First-principles data

Task: estimate the r²SCAN+rVV10 result for a surface Ir atom (bonded to 9 Ir, and to N of the adsorbate; 1.2 Å below the adsorbate-free surface's top heavy atom) beside intact adsorbed NH2 on p(2×2)-O/Ir(111) (0.25 ML, fcc hollow) (0.98 nm⁻² coverage).
Answer: shortest Ir–Ir bond length 2.68 Å, d$_{max}$(Ir–Ir) 2.82 Å and distance from surface Ir to the bonded N atom of the adsorbate 2.05 Å